Simulation summary

We ran PBEsol on a (001) film of TaNiB2 (about 8 Å thick) and found that its lattice constant a is 3.101 Å, its lattice constant b is 5.975 Å, its mean distance to the nearest neighbour is 1.976 Å and its height between the outermost atoms is 6.732 Å.